Formula; Symmetry; System; Method; Longitudinal elastic stiffness given to AMSET [GPa]
tetragonal MgAg₂SiTe₄; I-4; temperature: 600, bands: hse06, carriers: electrons, doping: 19; strained cells' stresses (r2SCAN+rVV10); 64